Calculated properties

V2Re2STe7 in P3m1 / TASK / magnetization M: 0.34 Bohr magnetons per atom
Pt7Ta6 in R-3m, rhombohedral / r²SCAN / B_0: 263 GPa
PbCuHf in Pnma, orthorhombic, biaxially strained by -1% in the (100) plane / r²SCAN / DOS within ~0.4 eV of E_F: 0.494 states/eV per atom / energy difference ΔE with respect to the unstrained lattice: 1.954 meV/atom / average in-plane stress (tensile positive): -1.582 GPa
YAlB2O6 in R-3 / HSE / formation energy: -3.09 eV atom⁻¹